Compound & Space group & System & Method & Remark & Result & experiment \\
\hline
ScCo3C & Pm-3m & - & GAM & - & E$_{f}$ 0.1 eV/atom & - \\
monoclinic ordered PbGe$_{0.5}$Si$_{0.5}$O$_{4}$ & C2/m & - & PBEsol & - & G$_{Hill}$ 77.62 GPa; aggregate Young's modulus Y (VRH) 203.1 GPa; ν (Hill average) 0.308; polycrystalline longitudinal sound velocity 5.944 km/s; S-wave velocity of the polycrystalline material 3.131 km/s; elastic Debye temperature θ$_{D}$ 465.3 K & - \\
trigonal V$_{2}$PtS$_{2}$Se$_{4}$ & P3m1 & - & rVV10 & - & K$_{0}$ 45 GPa & - \\
tetragonal Zr$_{2}$Si & I4/mcm & - & MS0 & - & E$_{f}$ -0.7 eV/atom & formation enthalpy -210 kJ/mol (298 K) \\
Lu4SiGe3O14 & R-3m & - & HSE06 & - & theoretical bandgap energy 5.6 eV & - \\
Ga2As2STe5 & R3m & - & rVV10 & - & E$_{f}$ -0.1 eV/atom & - \\
trigonal MgAs$_{2}$O$_{6}$ & P$\bar{3}$1m & - & AM05 & - & electron band mass 0.37 m_e & - \\
tetragonal Ca$_{4}$Zn & I4/m & on the lattice of Sr4Zn & optB88-vdW & - & density of electronic states g(E) within roughly 0.2 eV on either side of the Fermi level 1.018 states/eV per atom & - \\
orthorhombic Cu$_{2}$CdHfS$_{2}$Se$_{2}$ & Fmm2 & - & SevenNet-0 (machine-learned potential) & - & cell volume per atom 23 Å^3/atom & - \\
monoclinic Rb$_{2}$LiIrI$_{5}$Br & Cm & - & PET-OMAD-S (machine-learned potential) & - & cell volume per atom 37 Å^3/atom & - \\
cubic TaCo$_{3}$S$_{4}$ & P$\bar{4}$3m & - & SCAN & not the ground state; doubtful: it includes the strain energy of another functional's geometry & E$_{f}$ -0.6 eV/atom & - \\
orthorhombic Zr$_{2}$TiVAs$_{2}$ & Immm & - & PET-MAD-S 1.6 (machine-learned potential) & - & cell volume per atom 17 Å^3/atom & - \\